* Mo3Al (Pm-3n), interstitial Ar, under 1 bar of Ar, if no compound forms: PBEsol on rescaled r²SCAN geometries (remark: not checked against measurements) log10 of the equilibrium concentration of dissolved Ar in atoms per host atom at 100 °C -169.5, log10 of the equilibrium concentration of dissolved Ar in atoms per host atom at 400 °C -97.1, log10 of the equilibrium concentration of dissolved Ar in atoms per host atom at 800 °C -63.5
* TiAl3 (I4/mmm), interstitial Ar, Ar takes a site of Al and pushes that atom out, under 1 bar of Ar, if no compound forms: r²SCAN+rVV10 on rescaled r²SCAN geometries (remark: not checked against measurements; the lowest interstitial has a host atom off its site, which may take a high barrier to reach; in the undisturbed crystal it would dissolve less, bind to vacancies much more strongly and perhaps move faster) log10 of the equilibrium concentration of dissolved Ar in atoms per host atom at 100 °C -118.6, log10 of the equilibrium concentration of dissolved Ar in atoms per host atom at 400 °C -68.5, log10 of the equilibrium concentration of dissolved Ar in atoms per host atom at 800 °C -45.3